| Compound | Space group | Functional | Result |
|---|---|---|---|
| Ba2AgAl3Sn4 | P-4m2 | r²SCAN | calculated band gap 0.0 eV |
| orthorhombic NpZnRbTe3 | Cmcm | r²SCAN+rVV10 | mean Bader basin volume (Rb) 29.3 Å³; mean Bader basin volume (Zn) 16.8 Å³; mean Bader basin volume (Np) 23.3 Å³; mean Bader basin volume (Te) 47.0 Å³ |
| BaAg2In10 | Fmmm | r²SCAN | elastic constant (C44) 12.3 GPa; elastic constant (C55) 5.7 GPa; elastic constant (C66) 18.7 GPa |
| monoclinic Bi4SrS7 | Cm | r²SCAN shifted to the HSE06 gap+SOC | calculated onset above band gap 0.28 eV; onset of direct absorption at 10 per μm 2.00 eV; direct absorption at 589 nm 12 per μm; efficiency of an ideal solar cell 0.5 μm thick by direct absorption 23.1 % |
| monoclinic Mo4UCaO16 | P2/c | HSE06 | calculated band gap with spin-orbit coupling 3.72 eV |
| tetragonal MgBa4 | I4/mmm | r²SCAN | interband ε2 (3 eV) 4.9; interband ε2 (5 eV) 1.7 |
| monoclinic Ta2CrO6 | P21/c | r²SCAN+U | sizes of spin moments (with spin-orbit coupling, Cr) 3.06 μB |
| tetragonal IrLaC | P42/mmc | r²SCAN | mean Bader basin volume (La) 20.3 Å³; mean Bader basin volume (Ir) 24.8 Å³; mean Bader basin volume (C) 12.2 Å³ |
| monoclinic IrY3I3 | P21/m | r²SCAN+rVV10 | states at the Fermi level per eV per atom of its element (Y 4d) 0.67; states at the Fermi level per eV per atom of its element (Ir 5d) 0.13; states at the Fermi level per eV per atom of its element (I 5p) 0.041 |
| trigonal La2BaSe3 | P-3m1 | r²SCAN+rVV10 | calculated band gap 0.0 eV |
| AsTe5 | Cmmm | r²SCAN+rVV10 | electrons per atom (filled shells, As 4s) 1.9; band centre from the Fermi level (filled shells, As 4s) -10.62 eV; electrons per atom (filled shells, As 4p) 3.1; band centre from the Fermi level (filled shells, As 4p) -3.72 eV; electrons per atom (filled shells, Te 5s) 1.9; band centre from the Fermi level (filled shells, Te 5s) -11.42 eV |
| tetragonal GaCuFe2 | I4/mmm | r²SCAN | plasma frequency 6.18 eV; rms Fermi velocity 7.15 ×10⁵ m/s; resistivity times mean free path 10.7 ×10⁻¹⁶ Ω m²; lowest plasma frequency 5.96 eV; highest plasma frequency 6.60 eV; resistivity times mean free path along best axis 10.7 ×10⁻¹⁶ Ω m² |
| monoclinic Nd3K3P4S16 | C2/c | r²SCAN+rVV10 | distance to the next valence band 0.00 eV |
| orthorhombic Al2Zn3Ca | Cmcm | r²SCAN | field gradient Vzz (Ca) -0.95 ×10²¹ V/m²; field gradient's asymmetry (Ca) 0.82; quadrupole coupling size (Ca) 0.938 MHz; highest NQR line (Ca) 0.186 MHz; field gradient Vzz (Al) 1.22 ×10²¹ V/m²; field gradient's asymmetry (Al) 0.53 |
| cubic IrNiSr2O6 | Fm-3m | r²SCAN+U | field gradient Vzz (Sr) 0.188 ×10²¹ V/m²; field gradient's asymmetry (Sr) 0.00; quadrupole coupling size (Sr) 1.38 MHz; highest NQR line (Sr) 0.231 MHz; field gradient Vzz (Ni) -0.145 ×10²¹ V/m²; field gradient's asymmetry (Ni) 0.00 |
| monoclinic ScCu2Se3 | C2/m | r²SCAN | states at the Fermi level per eV per atom of its element (Cu 3d) 0.46; states at the Fermi level per eV per atom of its element (Sc 3d) 0.21; states at the Fermi level per eV per atom of its element (Se 4p) 0.58 |
| rhombohedral Ba2NaCsCl6 | R3 | r²SCAN+rVV10 | nearest neighbours (Na–Cl) 2.88 Å; nearest neighbours (Ba–Cl) 3.00 Å; nearest neighbours (Cs–Cl) 3.32 Å |
| tetragonal SnZn2Ir4Ge | P4/mmm | r²SCAN | nearest neighbours (Ir–Ge) 2.60 Å; nearest neighbours (Ir–Zn) 2.60 Å; nearest neighbours (Ir–Sn) 2.75 Å |
| hexagonal Ru3Zr3Ge2B | P-62m | r²SCAN | mean interband ε2 from 800 to 2500 nm 23 |
| tetragonal silicon diselenide | I-42d | r²SCAN+rVV10 shifted to the HSE06 gap | refractive index at 589 nm (across c) 2.67; refractive index at 589 nm (along c) 2.59 |
| rhombohedral In4ScSrO8 | R3m | r²SCAN | width of hyperbolic range 0.00 eV; mean interband ε2 from 800 to 2500 nm 1.2 |
| triclinic Bi12O16F5 | P-1 | r²SCAN | magnetisation 0.022 T |
| CaMnO3 | Cmcm | r²SCAN | mean spins with what they induce (Mn) 2.92 μB |
| monoclinic Zn3Ag9Ba | C2/m | r²SCAN | elastic constant (C44) 33.4 GPa; elastic constant (C55) 19.1 GPa; elastic constant (C66) 14.2 GPa; elastic constant (C15) -5.9 GPa; elastic constant (C25) -4.0 GPa; elastic constant (C35) 0.4 GPa |
| triclinic calcium pyroarsenate | P-1 | HSE06 | calculated least direct gap 5.66 eV; calculated band gap with spin-orbit coupling 5.54 eV |
| monoclinic Mn2BiNaCl8 | P2/m | r²SCAN+U+rVV10 | net moment 0.0 μB/atom |
| orthorhombic Fe4LaSi | Cmmm | r²SCAN | states at the Fermi level per eV per atom of its element (La 5d) 0.49; states at the Fermi level per eV per atom of its element (La 4f) 0.058; states at the Fermi level per eV per atom of its element (Fe 3d) 0.51; states at the Fermi level per eV per atom of its element (Si 3p) 0.23 |
| monoclinic Mo2CoSb2O10 | C2/c | r²SCAN+U | sizes of spin moments (with spin-orbit coupling, Co) 2.60 μB; net spin moment (with spin-orbit coupling) 3.00 μB per formula unit |
| MgAl2Si6O16 | P1 | r²SCAN shifted to the HSE06 gap | onset of direct absorption at 1 per μm 7.37 eV; calculated onset above band gap 0.76 eV; onset of direct absorption at 10 per μm 8.81 eV; direct absorption at 589 nm 0.00 per μm; efficiency of an ideal solar cell 0.5 μm thick by direct absorption 0.0 % |
| tetragonal IrRh2Zr | P4/mmm | r²SCAN | electrons per atom (filled shells, Zr 4d) 3.0; band centre from the Fermi level (filled shells, Zr 4d) -2.98 eV; electrons per atom (filled shells, Rh 4d) 8.2; band centre from the Fermi level (filled shells, Rh 4d) -2.68 eV; electrons per atom (filled shells, Ir 5d) 7.9; band centre from the Fermi level (filled shells, Ir 5d) -2.85 eV |
| monoclinic InSb3Te6 | P21/m | HSE06 | calculated least direct gap 0.66 eV; calculated band gap with spin-orbit coupling 0.32 eV; calculated least direct gap with spin-orbit coupling 0.54 eV |
| rhombohedral In3ZnPd3 | R-3m | r²SCAN | reflectance (450 nm) 46 %; reflectance (550 nm) 47 %; reflectance (633 nm) 71 %; reflectance (650 nm) 75 % |